DFT results

Compound, Case, Method, Remark, Most stable charge state over the full EF range of the a-InGa3Zn2O8 bandgap [e]
Ga_Al point defect close to the interface of amorphous Al2O3 on amorphous InGa3Zn2O8, "1.2 Å from interface 2 in a-Al2O3, coordinated by 4 O", r2SCAN, one site in one model; shallow levels aren't counted; includes a wider rearrangement of the stack, 0.00